Q: What does GGA-PBEsol give for W self-diffusion along the Σ11 (113)[1-10] symmetric tilt grain boundary in bcc W (remark: the same calculation in r2SCAN missed its lab check)?
A: The VFE of W is 1.77 eV and the self-interstitial formation energy E_f^SIA of W is 1.56 eV.